Q: What does r²SCAN give for an O atom (neighbours Ga at 1.87 Å (which has 4 O), Ga at 1.88 Å (5 O), Ga at 1.98 Å (4 O); 2.66 Å from the defect) at interstitial H (charge -1; as H on metal; nearest metals Ga at 1.5 Å, Ga at 2.4 Å, Ga at 2.6 Å, Ga at 3.0 Å and Ga at 3.1 Å) in amorphous oxide of Ga and Zn in the atomic ratio 5:1 (remark: not checked against measurements; a learned potential made the glass; usually not the lowest form at this charge; without the cell's charged background, about 0.2 eV higher per unit of positive charge; with the core hole its sign may differ)?
A: The O 1s binding energy shift in the initial-state approximation, relative to the O mean in the pristine film is -0.50 eV and the initial-state O 1s core-level binding energy shift relative to the same atom in the defect-free structure is -0.46 eV.

Q: What does HSE give for interstitial O near the interface of amorphous HfO2 on amorphous SiO2 (3.4 Å into the amorphous HfO2 from interface 2, bonded to 2 O at charge +2, bonded to 4 Hf at charge -2, Fermi level at the VBM of amorphous HfO2, against O2 molecules) (remark: one site in one model; not converged with the cell's size; its depth differs with its charge; not checked against measurements)?
A: The formation energy, charge state +2 is -0.51 eV.

Task: estimate the r²SCAN result for an O atom (bonded to 3 In and 1 Ga; 3.88 Å from the defect) at an O vacancy with one H 4.3 Å away (charge -1; as H on metal; the missing O was bonded to 2 In and 1 Ga; the metals nearest to the vacant site are In at 1.8 Å, In at 2.0 Å, In at 2.2 Å, In at 2.3 Å and In at 3.8 Å) in amorphous oxide of In and Ga in the atomic ratio 2:1 (remark: such values missed their lab check; a learned potential made the glass; it may ionize in a larger cell; metals trap two of the electrons, and in HSE06 such forms are almost never as stable as charge +1).
Answer: NQCC C_Q for ¹⁷O 2.10 MHz and quadrupolar asymmetry 0.80

Task: estimate the r²SCAN+rVV10//rev-vdW-DF2 result for O adatom on Rh(111) with a preadsorbed N,N′-dimethylacetamidinate coverage of 2.5 nm⁻² (1.57 nm² cell, Me-amd: N,N'-dimethylacetamidinate) (remark: the same calculation in rev-vdW-DF2 missed its lab check on clean surfaces; the slab's lower magnetic state isn't used).
Answer: ΔEf [H2O(g)/H2(g) reference] 0.12 eV

Task: estimate the r²SCAN-D4//ωB97X-D3(BJ) result for gaseous InO (name: indium monoxide) (remark: not checked against measurements; this method's vertical and adiabatic electronic energies are in an impossible order, so at least one is poor).
Answer: vertical ionization potential 9.01 eV and adiabatic ionisation energy (cation relaxes to weakly associated fragments) 9.13 eV

Task: estimate the HSE06 on r²SCAN geometries result for S-doped AlSb (F-43m, 5.4×10²⁰ cm⁻³, 3.12% of Sb sites substituted) (periodically repeated neutral impurity, at the pure host's r2SCAN+rVV10 lattice constants, SOC not included) (remark: not checked against measurements; its carriers are neither clearly free nor bound; the conduction band edge is ill-defined).
Answer: shift with doping of the lowest-lying state of the split conduction band minimum (CBM) -0.211 eV, CB-edge spectral weight in the lowest split level 27 %, ΔE of the second-lowest split CBM level (doped minus undoped) 0.034 eV and unfolded spectral weight of the second-lowest component of the split conduction band minimum 70 %

Task: estimate the rev-vdW-DF2//r²SCAN+rVV10 result for the etch step (*N)(*O)2Si(NH2) + HF(g) → (*N)(*O)2SiF + NH3(g) (HF replacing NH2) on a-Si2N2O with coverages of 1.7 nm⁻² for NH2, 3.4 nm⁻² for OH and 3.4 nm⁻² for NH (Si site, starting coordination 2 O (1.63, 1.64 Å) + 2 N (1.71, 1.72 Å), rupture of the 1.71 Å bond, lateral cell area 1.18 nm²) (remark: not checked against measurements; one patch of a glass that a learned potential made; one site of one small amorphous model; the surface is metastable, as it has a lower form).
Answer: energy change on adsorption of the intact reactant (negative if bound) -0.94 eV

Q: What does LAK on r²SCAN geometries give for a Zn atom (bonded to 5 O; to 4 O without the defect; 3.80 Å from the defect) at an O vacancy with one H 2.5 Å away (charge -1; as H on metal; the missing O was bonded to 2 In and 2 Zn; the metals nearest to the vacant site are In at 1.6 Å, In at 1.9 Å, In at 2.5 Å, Zn at 2.5 Å and Zn at 2.8 Å) in amorphous In-Ga-Zn-O (In:Ga:Zn = 5:1:6) (remark: such values missed their lab check; a learned potential made the glass; it may ionize in a larger cell; metals trap two of the electrons, and in HSE06 such forms are almost never as stable as charge +1; includes a lasting rearrangement of the glass)?
A: The ⁶⁷Zn quadrupole coupling constant (C_Q) is -22.7 MHz.